DFT results

Within HSE06, N on O's site in amorphous In-Ga oxide (In:Ga = 2:1) (at an O site originally bonded to Ga at 1.83 Å, In at 2.11 Å, In at 2.19 Å, Fermi level at the conduction band minimum, against ½N2 and ½O2) (remark: a learned potential made the glass; not checked against measurements, and a related check on crystals missed; a single hole may be bound too weakly; one site in one model) is found to have a defect formation energy E^f[X^q] for q = 0 of 4.63 eV.
Within HSE06 ΔSCF, a C atom (bonded to 3 Si at 1.81 to 1.85 Å; 1.6 Å from the defect's centre; 0.9 Å into the 4H-SiC from the interface at the C face (000-1) of 4H-SiC) at interstitial H (charge -1; 0.7 Å into the amorphous SiO2 from the interface at the C face (000-1) of 4H-SiC) in a stack of 4H-SiC with a nitrided SiO2 dielectric on its polar faces (remark: atoms' shifts narrowly missed their lab check; one small model of the interface; the H stays a proton, with its electrons on the stack's own atoms) is found to have a C 1s CLS vs. the same atom with the defect absent of -3.85 eV.
Within optB86b-vdW on r²SCAN geometries, tungsten diffusion by exchange with a vacancy in tantalum(IV) carbide (space group Fm-3m) (on Ta's site, paired with a vacancy of Ta, rich limits set by the pure elements or spontaneous vacancies, ignoring other compounds) (remark: the same calculation in r2SCAN missed its lab check; diffusion in real samples may be far faster) is found to have an activation energy of diffusion with equilibrium vacancies, Ta-rich of 8.06 eV and an activation energy of diffusion with equilibrium vacancies, C-rich of 7.46 eV.
An O atom (bonded to 3 In at 2.09 to 2.12 Å) in non-crystalline In–Ga–Zn oxide with [In]:[Ga]:[Zn] = 2:1:2 (defect-free, quenched sample 2) was studied in r²SCAN with semicore states (remark: such values missed their lab check; a learned potential made the glass), where its ¹⁷O NMR quadrupolar coupling parameter C_Q equals 4.31 MHz.
a short-circuited Pt(001)/PbTiO3(001)/Pt(001) capacitor with a tetragonal P4mm film (17 cation planes thick, ending in TiO2, fcc Pt strained to fit the film, abrupt single-domain model) was studied in RPBE on r²SCAN+rVV10 geometries (remark: not checked against measurements; a band edge may be pinned at the Fermi level), where its internal electric field along the film normal (positive along the polarization) equals -1.5 MV/cm.
NH2 adsorbed on Si-terminated NbSi2(10-12) was studied in RPBE//rev-vdW-DF2 (remark: the same calculation in rev-vdW-DF2 missed its lab check), where its formation energy w.r.t. NH3(g) + H2(g) equals -0.79 eV.
Within r²SCAN+rVV10, an isolated Co adatom on Ru(0001) with 25% Ni in the top layer (remark: the added element's arrangement is assumed) is found to have a nearest-neighbour distance to Ru at the saddle point for the most facile hop of 2.34 Å, a transition-state height above the clean surface's topmost atom, for the lowest-barrier hop of 1.84 Å, a Bader charge at the transition state for the most favourable hop of 0.22 e and a Hirshfeld spin moment (absolute value) of the diffusing adatom at the top of the lowest hopping barrier of 2.27 Bohr magnetons.
N on O's site in amorphous In-Ga-Zn oxide (In:Ga:Zn = 2:1:3) (at an O site originally bonded to In at 2.05 Å, Zn at 2.16 Å, In at 2.28 Å, In at 2.29 Å) was studied in r²SCAN (remark: a learned potential made the glass; not checked against measurements, and a related check on crystals missed; the RPA puts such levels lower in energy; one site in one model), where its transition level ε(+1/-1) measured down from the CBM equals 0.31 eV.